DFT results

Crystal; System; Functional; Remark; Activation barrier from the separately adsorbed reactants [eV]
the reaction MoOCl4* + SiI3* → MoOCl3* + SiClI3* on Si-terminated Mo3Si(110); -; rev-vdW-DF2; this method missed its lab check; 1.08
CH2CO + O → CHCO + OH reaction with all species adsorbed on Rh(111); -; RPBE//rev-vdW-DF2; a lower path, on which other bonds change too, may exist; 1.32
the reaction MoO2Cl2* + Al* → MoO2Cl* + AlCl* on Mo(110); -; rev-vdW-DF2; "this method missed its lab check; the barrier may be too low, as DFT didn't follow the whole path"; 0.76
CH3C(C)C(C)CH3 + O → CH3C(C)C(C)CH2 + OH reaction with all species adsorbed on Ru(0001); -; RPBE//rev-vdW-DF2; -; 1.57
Me-amd* + N2H4* → HMe-amd* + NH2NH* on the Ir(111) surface; HMe-amd: N,N'-dimethylacetamidine, Me-amd: N,N'-dimethylacetamidinate; rev-vdW-DF2; "this method missed its lab check; the barrier may be too low, as DFT didn't follow the whole path"; 0.66
elementary step Ir(CO)3* + AlH3Cl* → IrH(CO)3* + AlH2Cl* on Al/Ir-terminated IrAl(110); -; rev-vdW-DF2; "this method missed its lab check; a bond is so stretched that an adsorbate may be little more than its pieces"; 0.81
reaction TiF4* + SiI3* → TiF3* + SiFI3* on Si-terminated C49-TiSi2(021) (axes a < c < b); -; optB88-vdW//rev-vdW-DF2; "the same calculation in rev-vdW-DF2 missed its lab check; the surface itself rearranges; an adsorbate has partly split; further bonds break past the saddle"; 0.41
reaction of adsorbed AlH(CH3)2 with adsorbed TiBr4 to give adsorbed AlH(CH3)2Br and adsorbed TiBr3 on Al-terminated γ-TiAl(110); -; RPBE//rev-vdW-DF2; "may include the slab's own magnetism; the barrier may be too low, as DFT didn't follow the whole path"; 1.34
elementary step Al(C2H5)3Cl* + CoCl* → Al(C2H5)2Cl* + Co(C2H5)Cl* on Al/Co-terminated CoAl(110); -; r2SCAN+rVV10//rev-vdW-DF2; "the same calculation in rev-vdW-DF2 missed its lab check; the energy of spin polarization is rev-vdW-DF2's; the program warned about an electronic state; may be too high, as its change with spin is borrowed; the path may rise further; the barrier may be far too high, as the path may not begin at the reactant's lowest pose; only an estimate, as no saddle converged; the slab's lower magnetic state isn't used; further bonds break past the saddle"; 1.58
the reaction Al(C2H5)3F* + TaF4* → Al(C2H5)2F* + Ta(C2H5)F4* on Al-terminated Al3Ta(110); -; r2SCAN+rVV10//rev-vdW-DF2; "the same calculation in rev-vdW-DF2 missed its lab check; the saddle is only one stage's, and another may be higher; DFT didn't follow the whole path"; 0.53
reaction between surface-bound MoO2Cl2 and one hydrogen adatom that leaves MoO2Cl and HCl adsorbed on the Si-terminated (10-11) face of hexagonal MoSi2; -; rev-vdW-DF2; "this method missed its lab check; the saddle is only one stage's, and another may be higher; DFT didn't follow the whole path"; 1.45
Me-amd* + NH3* → HMe-amd* + NH2* on the Cu(111) surface; HMe-amd: N,N'-dimethylacetamidine, Me-amd: N,N'-dimethylacetamidinate; RPBE//rev-vdW-DF2; -; 0.93